Relaxed structures from a DFT study of interstitial O near the interface of amorphous Al2O3 on amorphous InGaZnO4

They can include metastable forms and reference structures, such as a clean host or a free molecule. Learned potentials proposed many of the starting structures, and made any amorphous part.

A periodic cell (Al52Ga20In20O159Zn20, charge +2), relaxed in HSE06:
271
Lattice="11 0 0 0 11 0 0 0 25.6374" pbc="T T T"
O 7.603 9.453 0.244
Ga 8.303 3.761 0.305
O 0.286 9.909 0.266
Zn 6.934 0.239 0.514
In 2.611 3.943 0.47
Zn 3.575 0.503 0.586
O 5.727 7.197 0.676
In 3.589 7.483 1.014
Ga 5.714 5.311 1.092
O 9.03 5.293 1.148
O 1.405 7.696 1.12
In 9.437 9.039 1.067
O 5.896 3.217 1.171
In 10.986 6.124 1.158
O 3.858 5.385 1.298
O 3.403 9.718 1.423
O 3.192 2.198 1.58
O 9.064 2.631 1.581
Zn 10.963 2.878 1.588
O 0.466 0.974 1.749
Zn 1.537 9.628 1.824
O 5.81 0.235 2.175
O 0.965 4.405 2.185
Ga 5.766 2.029 2.494
O 8.931 10.516 2.527
O 9.725 7.522 2.588
O 6.41 5.532 2.897
Zn 8.521 5.769 3.003
Ga 10.502 0.251 3.109
O 4.339 7.706 3.079
In 4.454 9.855 3.227
Ga 2.915 1.93 3.344
Zn 8.816 2.759 3.464
O 0.528 9.694 3.534
O 1.13 6.663 3.707
O 2.95 0.187 3.807
O 7.145 1.863 3.772
O 4.662 2.55 3.926
Ga 1.436 4.813 3.919
Zn 5.064 4.588 4.026
Ga 10.869 7.971 3.985
In 7.578 10.755 4.142
Zn 2.93 7.104 4.221
O 9.34 4.386 4.286
In 6.101 7.287 4.266
O 6.118 9.36 4.341
O 1.775 2.866 4.401
O 10.115 1.403 4.503
O 3.26 5.113 4.542
O 7.989 6.801 5.003
Zn 1.821 10.256 5.032
O 2.982 8.74 5.286
Ga 6.041 2.214 5.385
O 6.298 4.027 5.509
O 8.886 9.894 5.537
Zn 0.017 2.927 5.591
O 0.87 4.738 5.778
O 10.834 8.001 5.83
In 8.293 4.889 5.968
O 7.118 0.891 6.086
O 5.171 6.636 6.07
In 2.765 3.73 6.183
O 3.982 0.355 6.321
In 9.716 0.492 6.511
O 4.428 1.675 6.55
In 8.804 8.075 6.619
O 0.752 10.608 6.642
Zn 0.342 6.287 6.718
In 3.856 7.927 6.914
O 9.756 2.554 7.094
O 4.645 10.413 7.152
O 1.471 2.489 7.252
Zn 5.683 5.18 7.341
O 9.477 6.106 7.343
Ga 0.76 8.946 7.527
O 4.145 4.001 7.634
O 1.812 7.372 7.614
O 7.464 4.364 7.831
O 7.166 8.68 7.75
In 6.785 10.728 7.771
Zn 1.743 0.706 7.971
O 8.731 0.355 8.397
O 10.169 8.734 8.421
Ga 4.478 2.468 8.611
In 8.136 2.51 8.558
O 6.172 1.747 8.72
In 0.27 3.047 8.885
O 4.295 8.329 8.861
Zn 8.602 5.46 9.02
O 2.052 9.709 8.988
Ga 4.032 10.171 9.025
O 3.413 0.974 9.12
O 5.817 6.031 9.194
O 0.411 1 9.541
In 6.345 8.032 9.537
Zn 2.192 7.628 9.584
O 9.487 3.78 9.692
O 5.829 10.241 9.731
O 1.645 4.034 10.026
Ga 9.965 7.919 10.064
O 8.296 7.029 10.198
O 4.434 3.431 10.29
In 9.68 0.221 10.38
Ga 4.711 5.259 10.407
O 0.474 6.972 10.445
Zn 2.009 0.025 10.588
Zn 6.257 1.046 10.607
O 8.111 1.61 10.627
O 3.284 6.504 10.706
Ga 2.806 3.109 11.173
O 9.767 9.355 11.245
In 1.111 5.38 11.655
O 3.061 9.703 11.743
O 2.228 1.514 11.764
In 9.15 2.966 11.798
O 5.47 5.884 12.044
Zn 7.571 6.357 12.028
Ga 4.257 7.366 12.044
O 5.678 8.556 12.072
O 5.288 1.189 12.222
O 10.95 3.698 12.328
O 10.175 1.012 12.399
O 2.843 4.374 12.482
O 8.122 4.619 12.459
Zn 4.799 10.359 12.481
Ga 0.905 1.331 13.005
Ga 9.745 8.995 13.072
O 8.2 7.891 13.172
Ga 2.178 9.191 13.322
O 0.466 8.325 13.434
Zn 4.351 4.776 13.518
O 3.186 7.509 13.461
Ga 6.005 1.966 13.691
O 7.873 2.183 13.733
O 0.499 5.673 13.655
Ga 6.6 8.542 13.806
O 1.423 10.818 13.927
O 5.905 3.773 13.991
Al 0.01 4.056 14.136
Al 7.72 4.12 14.1
O 6.181 10.29 14.118
O 0.797 2.477 14.377
O 9.457 10.036 14.553
Al 0.571 7.04 14.668
In 9.292 1.117 14.88
O 9.373 3.865 14.889
O 7.402 5.662 15.033
O 3.056 9.313 15.08
O 5.677 7.69 15.244
O 4.1 5.768 15.286
Al 3.593 7.592 15.315
O 5.324 1.516 15.393
O 10.126 7.304 15.614
O 1.94 6.83 15.705
Al 1.894 10.507 15.662
Al 6.147 10.992 15.74
O 3.045 3.462 15.773
Al 5.782 5.806 15.856
O 0.645 4.319 16.021
Al 9.775 9.051 16.034
Al 1.365 2.575 16.092
Al 2.414 5.108 16.062
Al 8.56 6.565 16.093
O 7.803 0.358 16.26
O 2.22 1.068 16.305
O 8.129 8.346 16.336
Al 4.568 2.829 16.406
O 0.403 9.736 16.37
O 10.47 1.928 16.505
Al 9.746 3.621 16.703
O 5.7 4.196 16.765
O 5.477 9.807 16.83
Al 6.477 8.302 16.965
O 8.879 5.197 17.199
O 8.018 2.862 17.255
O 3.908 7.711 17.274
O 6.652 6.473 17.36
Al 7.233 4.381 17.636
O 2.675 10.215 17.669
Al 7.866 1.21 17.814
O 2.476 5.262 17.828
O 4.262 2.011 17.923
Al 4.125 9.354 17.858
O 1.501 2.647 18.043
Al 2.602 1.113 18.141
Al 0.933 9.637 18.083
Al 2.692 6.92 18.332
O 10.287 3.573 18.499
O 1.342 8.002 18.549
O 6.442 0.586 18.642
O 10.161 9.15 18.577
Al 10.855 1.847 18.663
Al 1.129 4.361 18.657
O 6.709 8.549 18.733
O 0.84 0.265 18.827
O 9.293 0.877 18.781
O 0.094 5.802 18.89
Al 9.432 5.109 19.221
Al 7.185 6.843 19.171
O 7.436 4.81 19.334
O 8.922 6.89 19.328
Al 10.674 7.494 19.284
Al 5.087 1.572 19.468
O 4.511 9.392 19.628
Al 9.454 10.357 19.665
Al 6.343 10.023 19.803
O 3.314 0.936 19.865
O 3.442 6.776 19.925
O 1.869 4.288 20.34
O 0.439 1.969 20.443
O 5.98 2.853 20.441
O 5.931 6.44 20.364
O 7.963 10.221 20.5
Al 0.945 0.245 20.718
Al 4.82 7.812 20.729
Al 6.137 4.672 20.8
O 2.042 9.802 20.848
O 5.538 0.41 20.873
O 9.759 4.755 20.939
Al 3.724 10.524 20.925
O 0.092 7.52 21.007
Al 2.938 5.522 21.054
O 10.416 10.421 21.09
Al 1.297 3.041 21.475
O 6.166 8.842 21.45
O 4.364 4.621 21.633
Al 6.6 1.707 21.802
Al 0.045 5.822 21.807
Al 1.647 8.21 21.776
O 3.594 8.255 22
O 1.807 6.315 22.147
Al 7.583 9.646 22.122
O 8.272 2.379 22.24
O 7.185 4.888 22.306
Al 8.874 4.236 22.39
O 0.978 0.519 22.524
O 2.689 2.494 22.498
O 0.423 4.006 22.632
O 3.841 10.953 22.731
Al 4.146 3.405 22.901
Al 10.595 10.271 22.87
O 6.98 0.131 22.982
O 9.045 9.099 22.981
O 5.621 2.454 23.101
O 9.781 5.965 23.088
Al 2.454 0.884 23.286
O 0.75 8.894 23.279
O 5.04 6.468 23.638
Al 4.144 7.924 23.618
Al 6.588 5.779 23.722
Al 5.338 10.835 23.672
Al 8.722 1.754 23.849
Al 9.281 7.49 23.756
O 9.992 0.539 24.19
O 9.319 3.565 24.211
O 7.59 7.18 24.198
O 5.362 9.143 24.243
Al 0.108 3.931 24.325
O 4.083 3.505 24.669
O 2.813 8.02 24.731
O 2.136 0.535 24.939
Al 5.727 2.664 24.986
Al 1.045 8.403 25.005
O 5.198 0.834 25.145
O 7.506 1.966 25.141
O 6.719 4.637 25.121
O 1.016 5.115 25.235
O 10.275 7.662 25.23
Al 6.558 8.227 25.194
O 0.575 2.562 25.331
Al 0.443 0.733 25.495

A periodic cell (Al52Ga20In20O159Zn20, charge +1, net moment 1 μB), relaxed in HSE06:
271
Lattice="11 0 0 0 11 0 0 0 25.6374" pbc="T T T"
O 7.587 9.48 0.241
O 0.254 9.918 0.25
Ga 8.29 3.752 0.313
In 2.588 3.963 0.497
Zn 6.891 0.253 0.558
Zn 3.554 0.557 0.61
O 5.699 7.215 0.659
In 3.567 7.524 1.045
Ga 5.691 5.329 1.087
O 8.999 5.306 1.097
In 10.964 6.132 1.145
O 1.384 7.717 1.109
In 9.408 9.075 1.095
O 5.868 3.237 1.186
O 3.838 5.413 1.306
O 3.365 9.769 1.451
O 3.089 2.214 1.608
O 9.043 2.658 1.625
Zn 10.951 2.875 1.617
O 0.397 0.955 1.755
Zn 1.496 9.664 1.822
O 5.74 0.307 2.168
O 0.932 4.435 2.174
O 9.677 7.505 2.545
Ga 5.81 2.082 2.556
O 8.87 10.504 2.616
O 6.382 5.583 2.888
Zn 8.458 5.775 2.946
O 4.301 7.767 3.098
Ga 10.441 0.269 3.154
In 4.429 9.931 3.253
Ga 2.861 1.96 3.394
Zn 8.818 2.788 3.53
O 0.471 9.682 3.516
O 1.113 6.676 3.67
O 7.138 1.939 3.843
O 2.892 0.214 3.902
O 4.614 2.591 3.908
Ga 1.41 4.83 3.933
Zn 5.035 4.633 4.001
Ga 10.805 7.936 3.952
O 9.277 4.479 4.272
Zn 2.904 7.124 4.259
In 6.04 7.356 4.315
O 6.111 9.419 4.32
In 7.532 10.881 4.301
O 1.703 2.945 4.384
O 10.111 1.417 4.561
O 3.247 5.162 4.56
Zn 1.73 10.11 5.022
O 7.911 6.896 5.06
O 2.931 8.677 5.372
Ga 5.73 2.315 5.53
O 6.19 4.124 5.539
Zn 0.069 2.95 5.619
O 8.813 10.068 5.733
O 0.858 4.847 5.819
O 10.704 8.046 5.757
In 8.228 4.972 5.955
O 6.716 0.895 6.103
O 5.116 6.736 6.136
In 2.801 3.994 6.332
O 3.977 10.887 6.296
O 4.133 2.3 6.613
In 9.849 0.516 6.724
Zn 0.276 6.429 6.702
In 8.756 8.167 6.663
O 0.885 10.671 6.749
O 9.727 2.596 7.1
In 3.801 7.955 7.074
Zn 2.457 0.965 7.219
O 1.445 2.597 7.218
O 4.509 10.157 7.249
Zn 5.654 5.268 7.362
O 9.415 6.186 7.365
O 1.73 7.489 7.693
O 7.425 4.389 7.807
Ga 0.824 9.145 7.837
In 6.604 10.772 7.834
O 7.131 8.749 7.862
O 3.968 4.452 8.025
O 8.543 0.411 8.429
Ga 4.392 2.623 8.524
O 10.141 8.829 8.485
In 8.069 2.547 8.559
O 6.067 1.837 8.694
In 0.195 3.087 8.821
O 3.354 0.932 9.035
Zn 8.528 5.507 9.014
O 4.226 8.292 9.074
O 5.885 6.066 9.244
O 1.904 9.637 9.348
O 10.969 1.096 9.426
In 6.341 8.073 9.638
O 9.422 3.833 9.688
Zn 2.094 7.515 9.663
Ga 3.833 10.034 9.67
O 5.72 10.327 9.884
Zn 1.632 0.471 10.027
O 1.606 3.953 10.041
Ga 9.93 7.936 10.103
O 8.281 7.052 10.229
O 4.435 3.353 10.347
Ga 4.634 5.226 10.266
In 9.428 0.212 10.456
O 0.382 6.905 10.478
Zn 6.053 1.286 10.588
O 7.97 1.696 10.682
O 3.192 6.389 10.751
Ga 2.791 3.05 11.194
O 9.714 9.361 11.299
O 2.129 1.412 11.608
In 1.115 5.322 11.657
O 3.458 9.47 11.653
In 9.136 3.019 11.756
Ga 4.287 7.398 11.949
O 5.404 5.825 11.969
Zn 7.507 6.341 11.99
O 5.912 8.393 12.032
O 5.246 1.184 12.294
O 10.953 3.637 12.336
Zn 5.122 10.279 12.434
O 10.1 0.985 12.48
O 8.117 4.635 12.481
O 2.779 4.237 12.566
Ga 0.887 1.275 12.941
Ga 9.816 8.95 13.117
Ga 2.327 9.165 13.234
O 8.328 7.777 13.251
Zn 4.366 4.8 13.422
O 3.274 7.479 13.432
O 0.57 8.317 13.394
O 0.482 5.65 13.642
Ga 5.996 1.999 13.713
O 7.858 2.195 13.769
Ga 6.73 8.43 13.85
O 1.561 10.781 13.809
O 5.899 3.797 14.024
Al 0.041 4.013 14.137
Al 7.739 4.098 14.111
O 6.306 10.192 14.103
O 0.785 2.386 14.358
Al 0.628 7.03 14.634
O 9.526 9.99 14.602
In 9.335 1.09 14.813
O 9.401 3.85 14.895
O 3.134 9.289 15.046
O 7.435 5.626 15.057
O 5.718 7.631 15.245
O 4.124 5.728 15.27
Al 3.641 7.556 15.29
O 5.352 1.458 15.393
O 10.207 7.294 15.627
Al 1.949 10.478 15.572
O 1.989 6.8 15.672
Al 6.208 10.941 15.709
O 3.073 3.411 15.767
Al 5.8 5.744 15.847
O 0.699 4.28 15.974
Al 2.458 5.07 16.034
Al 8.645 6.526 16.044
Al 1.391 2.534 16.068
Al 9.832 9.025 16.114
O 7.847 0.344 16.24
O 2.236 1.018 16.279
O 8.163 8.278 16.328
O 0.497 9.706 16.324
Al 4.594 2.784 16.394
O 10.486 1.903 16.507
Al 9.742 3.581 16.701
O 5.716 4.147 16.769
O 5.534 9.761 16.805
Al 6.509 8.236 16.958
O 8.909 5.185 17.2
O 8.032 2.858 17.265
O 3.933 7.691 17.262
O 6.628 6.414 17.387
Al 7.244 4.388 17.636
O 2.741 10.204 17.686
Al 7.885 1.194 17.792
O 2.494 5.24 17.806
Al 4.182 9.329 17.843
O 4.281 1.973 17.911
O 1.528 2.616 18.021
Al 1.005 9.627 18.036
Al 2.631 1.081 18.123
Al 2.713 6.899 18.312
O 10.317 3.555 18.486
O 1.361 7.988 18.524
O 10.162 9.134 18.456
O 6.465 0.566 18.631
Al 10.877 1.82 18.625
Al 1.15 4.335 18.637
O 6.733 8.52 18.723
O 0.859 0.235 18.801
O 9.311 0.854 18.761
O 0.117 5.784 18.866
Al 9.453 5.096 19.205
Al 7.2 6.813 19.172
Al 10.695 7.477 19.242
O 7.458 4.798 19.341
O 8.943 6.881 19.312
Al 5.104 1.552 19.458
O 4.539 9.374 19.622
Al 9.473 10.321 19.618
Al 6.365 10.001 19.791
O 3.327 0.926 19.863
O 3.448 6.761 19.916
O 1.872 4.269 20.329
O 0.452 1.946 20.416
O 5.98 2.844 20.435
O 5.939 6.425 20.366
O 7.99 10.192 20.481
Al 0.963 0.224 20.692
Al 4.83 7.798 20.732
Al 6.139 4.66 20.804
O 2.063 9.787 20.832
O 5.555 0.396 20.862
O 9.766 4.751 20.927
Al 3.742 10.514 20.918
Al 2.937 5.509 21.044
O 0.107 7.518 20.968
O 10.442 10.374 21.044
O 6.181 8.831 21.443
Al 1.285 3.026 21.465
O 4.359 4.608 21.632
Al 6.592 1.707 21.804
Al 0.041 5.826 21.792
Al 1.653 8.204 21.762
O 3.599 8.244 21.996
O 1.803 6.306 22.132
Al 7.586 9.649 22.113
O 8.263 2.378 22.233
O 7.187 4.887 22.305
Al 8.878 4.236 22.385
O 0.977 0.501 22.499
O 2.676 2.487 22.497
O 0.408 3.99 22.625
O 3.842 10.955 22.723
Al 10.594 10.263 22.844
Al 4.129 3.402 22.911
O 6.976 0.134 22.975
O 9.046 9.1 22.968
O 5.61 2.458 23.102
O 9.776 5.98 23.068
Al 2.443 0.874 23.282
O 0.748 8.884 23.264
O 5.035 6.468 23.615
Al 4.139 7.925 23.624
Al 6.582 5.78 23.72
Al 5.333 10.845 23.68
Al 8.707 1.757 23.847
Al 9.273 7.495 23.76
O 9.982 0.542 24.159
O 9.303 3.57 24.198
O 7.581 7.187 24.198
O 5.359 9.15 24.235
Al 0.095 3.923 24.324
O 4.059 3.507 24.679
O 2.808 8.039 24.736
O 2.115 0.543 24.937
Al 5.713 2.683 25.001
Al 1.029 8.411 25.004
O 5.179 0.849 25.142
O 6.689 4.632 25.112
O 7.498 1.977 25.151
O 1.002 5.117 25.218
O 10.258 7.678 25.229
Al 6.553 8.242 25.194
O 0.53 2.559 25.341
Al 0.417 0.738 25.497

A periodic cell (Al52Ga20In20O159Zn20, charge +1, net moment 1 μB), relaxed in HSE06:
271
Lattice="11 0 0 0 11 0 0 0 25.6374" pbc="T T T"
O 7.587 9.48 0.24
O 0.254 9.918 0.249
Ga 8.29 3.751 0.312
In 2.588 3.963 0.496
Zn 6.891 0.253 0.558
Zn 3.554 0.557 0.61
O 5.699 7.215 0.659
In 3.567 7.524 1.044
Ga 5.691 5.329 1.087
O 8.999 5.306 1.096
In 10.964 6.132 1.145
O 1.384 7.717 1.109
In 9.408 9.075 1.095
O 5.868 3.237 1.186
O 3.838 5.413 1.306
O 3.365 9.769 1.45
O 3.089 2.214 1.607
O 9.043 2.658 1.624
Zn 10.951 2.875 1.616
O 0.396 0.955 1.755
Zn 1.496 9.664 1.821
O 5.741 0.307 2.168
O 0.932 4.435 2.174
O 9.677 7.505 2.544
Ga 5.81 2.082 2.556
O 8.869 10.504 2.615
O 6.382 5.583 2.887
Zn 8.458 5.774 2.945
O 4.301 7.766 3.098
Ga 10.441 0.269 3.153
In 4.429 9.931 3.253
Ga 2.861 1.96 3.393
Zn 8.818 2.788 3.53
O 0.471 9.682 3.516
O 1.113 6.676 3.67
O 7.137 1.94 3.843
O 2.892 0.214 3.902
O 4.614 2.591 3.907
Ga 1.41 4.83 3.932
Zn 5.035 4.633 4
Ga 10.805 7.936 3.952
O 9.277 4.479 4.271
Zn 2.904 7.124 4.258
In 6.04 7.356 4.315
O 6.111 9.419 4.32
In 7.532 10.881 4.3
O 1.704 2.945 4.384
O 10.111 1.417 4.561
O 3.247 5.161 4.559
Zn 1.73 10.11 5.021
O 7.91 6.896 5.06
O 2.931 8.677 5.372
Ga 5.73 2.316 5.529
O 6.19 4.124 5.538
Zn 0.069 2.95 5.619
O 8.813 10.068 5.732
O 0.858 4.847 5.819
O 10.703 8.046 5.756
In 8.228 4.972 5.954
O 6.715 0.895 6.103
O 5.116 6.736 6.135
In 2.801 3.993 6.331
O 3.976 10.886 6.296
O 4.133 2.3 6.612
In 9.849 0.516 6.724
Zn 0.276 6.429 6.701
In 8.756 8.168 6.663
O 0.884 10.671 6.749
O 9.727 2.596 7.099
In 3.801 7.955 7.074
Zn 2.457 0.964 7.219
O 1.445 2.597 7.217
O 4.509 10.156 7.248
Zn 5.653 5.268 7.361
O 9.415 6.186 7.364
O 1.73 7.489 7.693
O 7.425 4.389 7.806
Ga 0.824 9.145 7.837
In 6.604 10.772 7.834
O 7.131 8.749 7.862
O 3.968 4.452 8.025
O 8.543 0.411 8.428
Ga 4.392 2.623 8.523
O 10.141 8.829 8.485
In 8.069 2.547 8.559
O 6.067 1.837 8.693
In 0.195 3.087 8.82
O 3.353 0.932 9.034
Zn 8.527 5.507 9.013
O 4.226 8.292 9.073
O 5.885 6.066 9.244
O 1.904 9.637 9.348
O 10.969 1.096 9.425
In 6.341 8.073 9.638
O 9.422 3.833 9.688
Zn 2.093 7.515 9.662
Ga 3.833 10.034 9.669
O 5.72 10.328 9.884
Zn 1.632 0.471 10.027
O 1.606 3.953 10.04
Ga 9.929 7.935 10.102
O 8.281 7.052 10.228
O 4.435 3.352 10.346
Ga 4.634 5.226 10.265
In 9.428 0.212 10.456
O 0.381 6.905 10.477
Zn 6.053 1.287 10.588
O 7.97 1.696 10.682
O 3.192 6.389 10.75
Ga 2.791 3.05 11.193
O 9.713 9.361 11.299
O 2.129 1.412 11.608
In 1.115 5.321 11.657
O 3.458 9.47 11.652
In 9.136 3.019 11.756
Ga 4.287 7.399 11.949
O 5.404 5.825 11.968
Zn 7.507 6.34 11.99
O 5.912 8.392 12.031
O 5.245 1.184 12.293
O 10.953 3.637 12.336
Zn 5.122 10.28 12.433
O 10.099 0.985 12.48
O 8.117 4.634 12.481
O 2.779 4.237 12.565
Ga 0.887 1.275 12.94
Ga 9.816 8.95 13.116
Ga 2.327 9.165 13.234
O 8.327 7.777 13.25
Zn 4.366 4.8 13.422
O 3.274 7.479 13.431
O 0.57 8.316 13.393
O 0.482 5.65 13.641
Ga 5.996 1.999 13.712
O 7.857 2.195 13.768
Ga 6.729 8.429 13.849
O 1.561 10.78 13.809
O 5.899 3.798 14.023
Al 0.041 4.013 14.136
Al 7.739 4.098 14.11
O 6.305 10.192 14.102
O 0.785 2.386 14.358
Al 0.628 7.03 14.633
O 9.526 9.99 14.601
In 9.335 1.09 14.812
O 9.401 3.85 14.894
O 3.134 9.289 15.045
O 7.435 5.626 15.057
O 5.718 7.631 15.245
O 4.124 5.728 15.27
Al 3.641 7.556 15.29
O 5.352 1.458 15.393
O 10.207 7.294 15.626
Al 1.949 10.478 15.572
O 1.989 6.799 15.671
Al 6.208 10.941 15.709
O 3.073 3.411 15.767
Al 5.8 5.744 15.846
O 0.699 4.279 15.974
Al 2.458 5.069 16.034
Al 8.645 6.526 16.044
Al 1.391 2.534 16.068
Al 9.832 9.025 16.114
O 7.847 0.344 16.239
O 2.236 1.018 16.279
O 8.163 8.278 16.328
O 0.497 9.706 16.324
Al 4.594 2.784 16.393
O 10.486 1.903 16.507
Al 9.742 3.581 16.7
O 5.716 4.147 16.769
O 5.534 9.761 16.805
Al 6.509 8.236 16.958
O 8.909 5.184 17.199
O 8.032 2.858 17.265
O 3.934 7.691 17.262
O 6.628 6.414 17.386
Al 7.244 4.388 17.636
O 2.741 10.203 17.686
Al 7.885 1.194 17.792
O 2.494 5.24 17.806
Al 4.182 9.329 17.843
O 4.281 1.973 17.91
O 1.528 2.616 18.021
Al 1.004 9.627 18.035
Al 2.631 1.081 18.122
Al 2.713 6.899 18.311
O 10.317 3.555 18.485
O 1.361 7.988 18.523
O 10.162 9.134 18.456
O 6.465 0.566 18.631
Al 10.877 1.82 18.624
Al 1.15 4.335 18.636
O 6.733 8.52 18.723
O 0.859 0.235 18.8
O 9.311 0.854 18.76
O 0.117 5.784 18.866
Al 9.453 5.096 19.204
Al 7.2 6.813 19.171
Al 10.695 7.477 19.242
O 7.458 4.798 19.34
O 8.943 6.881 19.312
Al 5.104 1.552 19.458
O 4.539 9.374 19.621
Al 9.473 10.321 19.618
Al 6.365 10 19.791
O 3.327 0.926 19.862
O 3.448 6.761 19.915
O 1.872 4.269 20.328
O 0.452 1.946 20.416
O 5.979 2.844 20.434
O 5.939 6.425 20.366
O 7.99 10.192 20.48
Al 0.963 0.224 20.691
Al 4.83 7.798 20.731
Al 6.139 4.66 20.804
O 2.063 9.787 20.832
O 5.555 0.396 20.862
O 9.766 4.751 20.927
Al 3.742 10.514 20.917
Al 2.937 5.508 21.044
O 0.107 7.518 20.968
O 10.442 10.374 21.044
O 6.18 8.831 21.442
Al 1.285 3.026 21.465
O 4.359 4.608 21.632
Al 6.592 1.707 21.803
Al 0.041 5.826 21.792
Al 1.653 8.204 21.762
O 3.599 8.244 21.996
O 1.803 6.305 22.132
Al 7.586 9.649 22.112
O 8.263 2.377 22.232
O 7.187 4.887 22.305
Al 8.878 4.236 22.385
O 0.977 0.501 22.498
O 2.676 2.487 22.497
O 0.408 3.99 22.624
O 3.842 10.955 22.723
Al 10.594 10.263 22.843
Al 4.129 3.402 22.911
O 6.976 0.134 22.974
O 9.046 9.1 22.967
O 5.61 2.458 23.102
O 9.776 5.98 23.068
Al 2.443 0.874 23.282
O 0.748 8.884 23.263
O 5.035 6.468 23.614
Al 4.139 7.925 23.624
Al 6.582 5.78 23.72
Al 5.333 10.845 23.679
Al 8.707 1.756 23.846
Al 9.273 7.495 23.76
O 9.982 0.542 24.158
O 9.303 3.57 24.197
O 7.581 7.186 24.198
O 5.359 9.15 24.234
Al 0.095 3.923 24.323
O 4.059 3.507 24.678
O 2.808 8.039 24.735
O 2.115 0.543 24.936
Al 5.713 2.682 25
Al 1.029 8.411 25.003
O 5.179 0.849 25.142
O 6.689 4.631 25.111
O 7.498 1.977 25.151
O 1.002 5.117 25.218
O 10.258 7.678 25.228
Al 6.553 8.242 25.194
O 0.53 2.559 25.34
Al 0.417 0.738 25.496
